oxygen vacancy with incorporated fluorine near the interface between amorphous HfO2 and the amorphous InGaZn4O7 beneath it, d_int = 5.4 Å (in a-HfO2, from interface #1) by HISS (remark: one site in one model; the defect moves or rebonds away from this site; a lower structure may be missing; not checked against measurements) → passivation reaction energy (negative if exothermic) exchanging atoms with F2 molecules (Fermi level at mid-gap of amorphous InGaZn4O7) -2.06 eV, passivation reaction energy (negative if exothermic) from HF, releasing 1/2 H2 (Fermi level at mid-gap of amorphous InGaZn4O7) 0.98 eV
native oxide of Co metal (wurtzite CoO(0001) model, 5.7 bridging OH groups per nm²), ethanol adsorbed, surface cell area 1.40 nm² by HSE06-D3(BJ)//r2SCAN+rVV10 (remark: not checked against measurements; includes a rearrangement of the surface) → molecular adsorption energy (negative if bound) -1.13 eV
Au_3/ZnO(10-10) (wurtzite, bare surface), unreacted adsorbed state by DFT-PBEsol (remark: the same calculation in r2SCAN+rVV10 missed its lab check; the flat form isn't level) → energy of the heaped or upright form less the flat-lying form 0.05 eV
one Co atom on free-standing monolayer h-BN with a single B vacancy, at 6% biaxial tension, where it lands by r2SCAN+rVV10 (remark: this method missed its lab check) → distance from the sheet's mid-plane 0.01 Å
the gas-phase dissociation VMe4 → VMe3 + CH3 by PBE0-D3(BJ)//ωB97X-D3(BJ) (remark: not checked against measurements) → bond dissociation energy at 0 K 2.17 eV
gaseous HfF3, name: hafnium trifluoride by CCSD(T)//ωB97X-D3(BJ) (remark: not checked against measurements) → vertical ionization energy 8.32 eV, adiabatic ionization energy 8.03 eV, vertical electron affinity 1.30 eV, adiabatic electron affinity 1.33 eV, anion vertical detachment energy 1.40 eV
AlN(10-10) (clean surface), Al atom (bonded to 2 C and Cl, and to N of the surface) of intact adsorbed AlMe2Cl, adsorbate coverage of 1.08 per nm² by HSE06 ΔSCF on r2SCAN+rVV10 geometries (remark: its lab check passed, but had no case like this; at best metastable, as a reacted form is lower) → core-level Al 2p3/2 binding-energy shift (relative to the substrate's own line) 2.11 eV
NH2/NH-terminated amorphous Si3N4 (4.3 NH2/nm², 4.3 NH/nm²), reaction C5H7O2* + H2O → Hacac + OH* at a full inhibitor layer of acetylacetone (enol) (bound by Hacac + NH2* → C5H7O2* + NH3; 3.4 per nm²), in-plane cell area 1.16 nm², pressure of the gas 10 Pa by transition-state theory on optB88-vdW//r2SCAN+rVV10 (remark: r2SCAN+rVV10 missed its lab check on layers' densities and losses; a higher saddle may lie on the way; its edge-sharing tetrahedra may be unusually reactive; one patch of a glass that a learned potential made; the slab has a lower form) → Arrhenius activation energy of the reaction from the adsorbed state (250 °C) 0.85 eV, log10 of the rate constant of the reaction from the adsorbed state in s⁻¹ (250 °C) 2.6, log10 of the reverse rate constant in s⁻¹ (250 °C) -2.2, log10 of the reaction probability per collision (250 °C) -10.1
gaseous Co(acac)⁻, quartet, anion of: (acetylacetonato)cobalt by PBE0-D3(BJ)//ωB97X-D3(BJ) (remark: the doublet is spin-contaminated, so the true gap may differ much) → electronic energy of the doublet relative to the quartet 0.29 eV
a single Cu adatom on Mo(110) with W in a quarter of its top layer by transition-state theory on r2SCAN+rVV10 (remark: not checked against measurements; the added element's arrangement is assumed) → rate per path of hopping in the easiest direction (25 °C) 1.5e+06 s⁻¹, rate per path of hopping in the easiest direction (100 °C) 2.3e+07 s⁻¹, rate per path of hopping in the easiest direction (250 °C) 5.3e+08 s⁻¹, rate per path of hopping in the easiest direction (400 °C) 3e+09 s⁻¹
the reaction RhO(acac)* → Rh(acac)* + O* on Rh(111), acac: acetylacetonate by optB88-vdW//rev-vdW-DF2 (remark: this method puts whole depositions too far uphill) → reaction energy (each species adsorbed separately) 0.30 eV
monoclinic HfO2 [No. 14], defect pair of the N interstitial and the N interstitial (N_i–N_i), ground-state configuration in each charge state by DFT-r2SCAN (remark: not checked against measurements) → relaxation volume (charge +4, Fermi level at the valence band top) 11.9 Å³, relaxation volume (charge +4, Fermi level at the conduction band bottom) 15.4 Å³, slope of the formation energy with tensile biaxial strain in the (001) plane (charge +4, Fermi level at the valence band top) -254 meV/%, slope of the formation energy with tensile strain under uniaxial stress along [100] (charge +4, Fermi level at the valence band top) -52 meV/%